{"formula": "Mg4STe3", "sg": "P3m1", "xc": "PBEsol", "ΔHf [eV/atom]": -0.94}
{"formula": "YPt3P", "sg": "P4mm", "xc": "PET-OMat-S (machine-learned potential)", "remark": "without LO-TO splitting", "highest phonon wavenumber at q = 0 (without LO–TO splitting) [cm^-1]": 437}
{"formula": "In2LuAlSe6", "sg": "R3", "xc": "PBEsol", "elastic Debye temperature θD [K]": 235.9}
{"formula": "Ta3W6NbMo2", "sg": "Immm", "xc": "WC", "remark": "doubtful: it includes the strain energy of another functional's geometry", "ΔHf [eV/atom]": -0.10}